Calculated properties

non-crystalline InGaZnO₄, one Kr atom, most favorable site in one cell, center to nearest glass atom 2.12 Å before insertion, shortest contact after insertion 2.74 Å for Kr–Zn, no thermal motion by r²SCAN+rVV10 (remark: a learned potential made the glass; bonds of the glass change) => harmonic wavenumber of the guest with the glass held still (highest mode) 170 cm-1, harmonic wavenumber of the guest with the glass held still (2nd highest mode) 120 cm-1, harmonic wavenumber of the guest with the glass held still (3rd highest mode) 70 cm-1
rutile GeO₂, Ga_Ge–V_O pair, charge 0, spin 1/2, about Cs symmetry, nucleus: Ge with 5 O at 1.86 to 1.93 Å, with the most spin by PBEsol on HSE06 geometries (remark: this charge is never the stable one) => quadrupole coupling eQVzz/h of ⁷³Ge -13.4 MHz, net spin on the atom (in its Voronoi cell) 0.310 electrons
SiH₃Cl(ad) → SiH₂Cl(ad) + H(ad) on Co/Si-terminated CoSi(100) precovered with 8.5 × 10¹⁴ Cl atoms/cm², A = 1.17 nm² by RPBE//rev-vdW-DF2 (remark: not checked against measurements; the surface itself rearranges; an adsorbed state may be short-lived; the layer rearranges into a higher form than its reference, and a lower one may exist) => reaction energy (each species adsorbed separately) 1.37 eV
antipolar orthorhombic (Pbca) Hf₀.₅Zr₀.₅O₂ doped with 3.12 cat.% Ba, charge-compensated by oxygen vacancies on 1.56% of the O sites, epitaxially strained to the (001) plane of the polar phase at +2% biaxial strain, in its own lowest-energy orientation, single Zr₁₆Hf₁₅BaO₆₃ SQS by r²SCAN+rVV10 => mean Bader charge of Ba 1.55 e, mean Bader charge of Hf 2.73 e, mean Bader charge of Zr 2.68 e, mean Bader charge of O -1.35 e